formula  system  theory  remark  isotropic ¹¹⁵In hyperfine coupling (mean over 8 sites where that is In) [MHz]  minimum ¹¹⁵In a_iso across the 8 sites where that metal is indium [MHz]  A_iso(¹¹⁵In) (max. of 8 sites where that metal is In) [MHz]  scatter (1σ) of the isotropic ¹¹⁵In hyperfine coupling (over 8 sites where that is In) [MHz]  isotropic ¹¹⁵In hyperfine coupling (mean over the 3 sites where it's bonded to 3 O) [MHz]  isotropic ¹¹⁵In hyperfine coupling (mean over the 3 sites where it's bonded to 4 O) [MHz]
a-InGaZnO4 (cooling rate 270 K/ps)  metal with the most spin at an O vacancy holding one H (charge 0; with one electron trapped on metals)  r²SCAN  not checked against measurements; a learned potential made the glass; this method's Ga and In couplings were 30 to 70% too small in two measured radicals; the isotropic part lacks core polarization; such forms are almost never the stable ones; some sites may ionize in a larger cell; some sites aren't minima in HSE06  5183  3117  7105  1288  5115  6259